Within r²SCAN+rVV10 with HSE06 band edges, LaScO<sub>3</sub>(100) covered by Pd<sub>2</sub>B(010) (remark: this method failed a lab check: a barrier's change between two metals on one substrate) is found to have a Schottky barrier height for electrons of 2.19 eV and a Schottky barrier height for holes of 3.65 eV.